First-principles data

With the study of doping limits (r2SCAN, against HSE06's band edges), we obtain for Ba3Sr3ScInIr2O12 (space group R32, rhombohedral) a p-type Fermi-level pinning energy above the valence-band maximum of -1.22 eV and an n-type dopability limit below the conduction-band minimum (CBM) of 1.91 eV.

Calculations on RbKCu2Te2 (space group P-3m1, trigonal) with the study of doping limits (r2SCAN, against HSE06's band edges) yield a p-type Fermi-level pinning energy above the valence-band maximum of -1.15 eV and an n-type dopability limit below the conduction-band minimum (CBM) of 1.00 eV.

With the study of doping limits (r2SCAN, against HSE06's band edges), we obtain for Lu3Cu3Sb4 (space group I-43d, cubic) a p-type Fermi-level pinning energy above the valence-band maximum of -0.78 eV and an n-type dopability limit below the conduction-band minimum (CBM) of 0.07 eV.

Calculations on RbY2AsTe2 (space group P6_3/mmc, hexagonal) with the study of doping limits (r2SCAN+rVV10, against HSE06's band edges) yield a p-type Fermi-level pinning energy above the valence-band maximum of -0.15 eV and an n-type dopability limit below the conduction-band minimum (CBM) of -1.16 eV.

Calculations on Al8Sb2Te9 (space group P2_1, monoclinic) with the study of doping limits (r2SCAN, against HSE06's band edges) yield a p-type Fermi-level pinning energy above the valence-band maximum of 0.80 eV, an n-type dopability limit below the conduction-band minimum (CBM) of 0.37 eV and a lower of the two doping limits, each measured into the gap from its band edge of 0.37 eV.

Calculations on TiSi17N24 (space group Pm) with the study of doping limits (r2SCAN, against HSE06's band edges) yield a p-type Fermi-level pinning energy above the valence-band maximum of 0.11 eV and an n-type dopability limit below the conduction-band minimum (CBM) of -0.15 eV.

Calculations on Cu3Zn2TaO6 (space group C2/m, monoclinic) with the study of doping limits (r2SCAN, against HSE06's band edges) yield a p-type Fermi-level pinning energy above the valence-band maximum of 0.10 eV and an n-type dopability limit below the conduction-band minimum (CBM) of 1.72 eV.

Calculations on Cu2ScInO4 (space group P-3m1, trigonal) with the study of doping limits (r2SCAN, against HSE06's band edges) yield a p-type Fermi-level pinning energy above the valence-band maximum of -0.30 eV and an n-type dopability limit below the conduction-band minimum (CBM) of 0.44 eV.

Calculations on zinc silicon phosphide (space group Pna2_1, orthorhombic) with the study of doping limits (r2SCAN, against HSE06's band edges) yield a p-type Fermi-level pinning energy above the valence-band maximum of -0.05 eV, an n-type dopability limit below the conduction-band minimum (CBM) of 0.16 eV and a larger of the n-type and p-type doping limits of 0.16 eV.

Calculations on ordered CdTe0.5S0.5 (space group P-4m2, tetragonal) with the study of doping limits (r2SCAN+rVV10, against HSE06's band edges) yield a p-type Fermi-level pinning energy above the valence-band maximum of -0.16 eV and an n-type dopability limit below the conduction-band minimum (CBM) of -0.66 eV.

Calculations on CuAl5Te8 (space group C2, monoclinic) with the study of doping limits (r2SCAN+rVV10, against HSE06's band edges) yield a p-type Fermi-level pinning energy above the valence-band maximum of 0.15 eV, an n-type dopability limit below the conduction-band minimum (CBM) of 0.54 eV and a lower of the two doping limits, each measured into the gap from its band edge of 0.15 eV.

With the study of doping limits (r2SCAN, against HSE06's band edges), we obtain for Cu2GaAlS4 (space group I-4, tetragonal) a p-type Fermi-level pinning energy above the valence-band maximum of -0.27 eV and an n-type dopability limit below the conduction-band minimum (CBM) of 1.04 eV.

Calculations on LiAgCd2Ga2S6 (space group Pc, monoclinic) with the study of doping limits (r2SCAN, against HSE06's band edges) yield a p-type Fermi-level pinning energy above the valence-band maximum of 0.89 eV, an n-type dopability limit below the conduction-band minimum (CBM) of 0.66 eV and a lower of the two doping limits, each measured into the gap from its band edge of 0.66 eV.

Calculations on Mg24HgZn7O32 (space group Pm-3m) with the study of doping limits (r2SCAN, against HSE06's band edges) yield a p-type Fermi-level pinning energy above the valence-band maximum of -0.55 eV and an n-type dopability limit below the conduction-band minimum (CBM) of 2.42 eV.

With the study of doping limits (r2SCAN+rVV10, against HSE06's band edges), we obtain for PbZn31Te32 (space group Pm, monoclinic) a p-type Fermi-level pinning energy above the valence-band maximum of -0.46 eV and an n-type dopability limit below the conduction-band minimum (CBM) of 1.20 eV.

Calculations on ordered Mg0.5Cd0.5S (space group R32, rhombohedral) with the study of doping limits (r2SCAN, against HSE06's band edges) yield a p-type Fermi-level pinning energy above the valence-band maximum of -0.28 eV and an n-type dopability limit below the conduction-band minimum (CBM) of -0.38 eV.